Calculated properties

crystal & symmetry & case & theory & result \\
\hline
hafnium platinum selenide (HfPt$_{2}$Se$_{6}$) & R$\bar{3}$, No. 148 & on the lattice of HfPt2S6 & r2SCAN+D3(BJ) & mean distance to the closest neighbouring atom 2.512 Å; mean distance between the selenium site and the 3 closest atoms 2.541 Å \\
Cs$_{5}$HBr$_{3}$F & Cm, No. 8 & - & HSE06 & calculated VBM–CBM gap 4.00 eV \\
Ba2ScBiO6 & Fm-3m & - & WC & formation energy from the elements -2.52 eV/atom \\
NaTiFeBiO$_{6}$ & R3, No. 146 & - & r2SCAN & V/N 11.4 Å³/atom \\